Calculated properties

Q: What does PBE give for Pd3Bi2AlI2 (palladium bismuth aluminum iodide) (space group I-4m2, #119) (remark: doubtful: it includes the strain energy of another functional's geometry)?
A: The formation energy is -0.28 eV per atom.